DFT results

RbNaZn$_2$As$_2$ [#164] / PBEsol / E$_{form}$ -0.40 eV atom⁻¹
KNa4I5 [R-3m] / rMS-RPBEl / E$_{form}$ -1.36 eV atom⁻¹
Cd$_3$BeS$_2$Se$_2$ [#160] / r²SCAN+D3(BJ)-ATM / E$_{form}$ -0.79 eV atom⁻¹
BeCd$_2$O$_3$ [#44] / PBEsol / theoretical density 6.341 g/cm³ / average nearest-neighbor distance 1.835 Å / a-axis lattice constant 3.127 Å / b 9.843 Å / lattice parameter c 4.796 Å / average distance from the Cd site to its 4 nearest neighbors 2.185 Å
MgLaPt$_2$P$_2$ [#164] / N12 / volume 17.7 Å³ per atom
In$_2$Sb$_2$S$_3$Se$_3$ [#160] / rVV10 / lowest zone-center optical phonon frequency (negative if imaginary) 20.17 cm⁻¹
Rb2MgCdF6 [Fm-3m], +2.25% biaxial strain in the (001) plane, other dimensions held / PBEsol / lowest zone-center optical phonon frequency (negative if imaginary) 67.42 cm⁻¹ / direction-averaged optical dielectric constant 2.324 / mean long-wavelength refractive index 1.524 / signed birefringence (n$_ε$ − n$_ω$) -0.001
Ti$_4$TaW$_3$Al$_2$ [#99] / r2SCAN / theoretical density 9.988 g/cm³ / average nearest-neighbor distance 2.736 Å / a-axis lattice constant 3.265 Å / lattice parameter c 15.25 Å / mean first-shell distance ⟨R⟩ for the W site 2.819 Å
YAg$_2$ [#139] / PET-OMAD-S (machine-learned potential) / lowest zone-center optical phonon frequency (negative if imaginary) 109.6 cm⁻¹
Cd2PAt [I-42d] / LAK (remark: doubtful: it includes the strain energy of another functional's geometry) / E$_{form}$ -0.50 eV atom⁻¹
BaCu$_2$Si$_2$N [#139] / HSE06 / K$_0$ 92 GPa
RuTiCN [#38] / HSE06 / calculated band-gap energy 0.00 eV